Computed values

crystal; system; theory; remark; reaction energy (from the separated reactants to the adsorbed products) [eV]; reaction energy (from the separated reactants to the separated products) [eV]; reaction energy (from the separated reactants to the separated products, with the surface annealed) [eV]; desorption energy of the gaseous product [eV]
a-HfO2 surface covered with fluorine at 6.7 atoms/nm²; reaction Mo(CO)6 → Mo(CO)5* + CO, 1.19 nm² supercell; r2SCAN+rVV10; "not checked against measurements; one patch of a glass that a learned potential made; the slab has a lower form"; 0.01; 0.45; 0.34; 0.44